Computed values

TlS (thallium monosulfide) [P63/mmc, No. 194] was studied in r2SCAN+rVV10, where its net spin moment equals 0.00 Bohr magnetons per atom.
Within r²SCAN, BaSi7P10 [P1, No. 1] is found to have a D_calc of 2.87 g/cm^3, an energy relative to competing phases of -41 meV atom⁻¹ and a cohesive energy per atom of 4.18 eV atom⁻¹.
Within r2SCAN+U, CoVF8 [P21, No. 4] is found to have a net spin moment of 0.00 Bohr magnetons per atom.
Within r²SCAN, Li2NiFeO4 [P2/m, No. 10] (remark: the magnetic order is undecided) is found to have a maximum local magnetic moment of 3.83 μB, a magnetisation μ0M of 1.00 T, a spin polarization ratio at the Fermi energy (absolute value) of 100 % and an E(lowest non-FM order) − E(FM) of 1 meV per magnetic atom.
Within PBEsol with Hubbard-I f levels, CeB6 (cerium hexaboride) [Pm-3m, No. 221] is found to have a computed band gap in the Hubbard-I approximation (zero or set by a 4f level) of 0.0 eV.
Li4CrS2Br3 [P-3m1, No. 164] was studied in r²SCAN, where its D_calc equals 3.52 g/cm^3, its energy relative to competing phases equals 39 meV atom⁻¹ and its cohesive energy per atom equals 3.50 eV atom⁻¹.
Within PBE, AgLa2CoO6 [P21/c] is found to have a maximum local magnetic moment of 1.01 μB, a magnetisation μ0M of 0.18 T, a spin polarization ratio at the Fermi energy (absolute value) of 99 % and an E(lowest non-FM order) − E(FM) of 41 meV per magnetic atom.
La2S3 (lanthanum(III) sulfide) [Cmc21, No. 36] was studied in r2SCAN+rVV10, where its D_calc equals 4.88 g/cm^3, its energy relative to competing phases equals 83 meV atom⁻¹ and its cohesive energy per atom equals 5.99 eV atom⁻¹. In the lab, La2S3 (phase not stated) shows a density of 4.93 g/cm³ and a cohesive energy of 6.04 eV per atom (heats of formation).
Within PBEsol+DMFT at 600 K with a fixed double counting, paramagnetic, Fe3CoB8 [Pm, No. 6] (double counting: fixed, kelvin: 600) is found to have a DMFT bandgap Eg in the PM phase of 0.0 eV, a DMFT mass renormalization of 1.3, a Sommerfeld coefficient γ per formula unit from DMFT of 20.5 mJ/(mol K²), a largest screened local moment along one axis from paramagnetic DMFT of 0.2 μB and a largest instantaneous local magnetic moment along one axis from DMFT of 1.68 μB.
Within r2SCAN+rVV10, SbAsS3 [P21/c] is found to have a ΔEf of -0.22 eV atom⁻¹.
TiBAsO6 [P1, No. 1] was studied in HSE06, where its ΔEf equals -2.20 eV atom⁻¹.
Within r²SCAN, LuYSe2F2 [Immm, No. 71] is found to have a D_calc of 5.17 g/cm^3, an energy relative to competing phases of 60 meV atom⁻¹ and a cohesive energy per atom of 5.66 eV atom⁻¹.